DFT results

Compound  Space group  Case  lab value  Theory  Calculated lowest direct bandgap [eV]
Cd4HgS4Te  I-4m2  -  -  PBEsol  0.228
rhombohedral Ca3Sc4O9  #146  -  -  RS-DDH  6.549
rhombohedral CdS  #160  -  CdS (wurtzite, P63mc): band gap = 2.42 eV (at Γ)  r2SCAN  1.585
MgCd4S2Se3  Imm2  +3% biaxial strain in the (001) plane, other dimensions held  -  HSE06  1.839